Q: What does HSE06 give for CsKHgTe (P4₂22, no. 93)?
A: The V/N is 41.8 A^3/atom.

Q: What does r2SCAN+D3(BJ) give for a Cu₃Nb₂O₈(001) slab (P-1, no. 2) (5.8 Å thick) (remark: not the ground state)?
A: The magnetic moment per atom is 0.23 μ_B/atom.

Task: estimate the HSE06 result for Al substituting for Cd in CdZn2Se3 (I-4m2) (1 in 5).
Answer: calculated largest eigenvalue gap in the neighborhood of the Fermi level 1.980 eV and calculated HOMO-LUMO energy gap ΔE_HL 0.000 eV

Task: estimate the PBEsol result for a gamma-copper(I) iodide(110) slab (6.3 Å thick).
Answer: ionization energy 4.83 eV
As measured, CuI (F-43m) has an ionisation energy of 6 eV (photoemission threshold).

Q: What does PBEsol give for a K₂PdNiH₆(11-20) slab (P-3m1, no. 164) (5.6 Å thick)?
A: The ionization energy is 2.14 eV.

Task: estimate the HSEsol result for ordered Ba₀.₇₅Sr₀.₂₅Mg₂ (P3m1, no. 156).
Answer: electronic DOS in a window of about ±0.4 eV centered on the Fermi energy 0.670 states/eV per atom

Q: What does LDA give for YFeRuAsP (C2, no. 5)?
A: The electronic DOS in a window of about ±0.4 eV centered on the Fermi energy is 0.509 states/eV per atom.

Q: What does Stillinger-Weber (force field) give for ordered HgS₀.₇₅Te₀.₂₅ (Pmn2₁, no. 31)?
A: The V/N is 27.0 A^3/atom.

Task: estimate the LDA result for a neutral O vacancy (V_O) in Ba₆In₂O (P2₁/c, no. 14) (supercell of 36 atoms).
Answer: electronic DOS in a window of about ±0.4 eV centered on the Fermi energy 0.957 states/eV per atom

Q: What does HSE06 give for neutral antisite Cu on the Mg sublattice (Cu_Mg) in KMgCuS₂ (P2/c, no. 13) (supercell of 40 atoms)?
A: The calculated largest eigenvalue gap in the neighborhood of the Fermi level is 2.114 eV, the calculated HOMO-LUMO energy gap ΔE_HL is 1.420 eV, the total magnetic moment per cell is 1 μB and the largest atomic spin magnetic moment is 0.430 μB.

Task: estimate the r2SCAN result for a Cd₂ZnSeTe₂(010) slab (Cm, no. 8) (6.6 Å thick).
Answer: calculated direct band gap 1.983 eV

Q: What does r2SCAN give for In4AsNSb2 (Pm)?
A: The bulk modulus is 57 GPa.

Task: estimate the LDA result for an AgCuAl(100) slab (I4mm, no. 107) (6.3 Å thick).
Answer: work function 4.28 eV

Q: What does HISS give for an Al substitutional on Pt (Al_Pt) (next to 8 Pt and 4 W) in WPt₆Ni (P4/mmm, no. 123) (1 out of 24) (remark: doubtful: the cell isn't fully relaxed)?
A: The electronic DOS in a window of about ±0.4 eV centered on the Fermi energy is 0.347 states/eV per atom, the spin polarization around the Fermi energy is -22.93 %, the total magnetic moment per cell is 4.454 μB and the largest atomic spin magnetic moment is 0.995 μB.

Task: estimate the TM result for a Hf substitutional on Ta (Hf_Ta) in AlB2-type tantalum diboride (P6/mmm, no. 191) (1 out of 8).
Answer: electronic DOS in a window of about ±0.4 eV centered on the Fermi energy 0.304 states/eV per atom

Q: What does LDA give for MnCoTe₂ (P-4m2, no. 115) (remark: doubtful)?
A: The magnetic moment per atom is 0.54 μ_B/atom.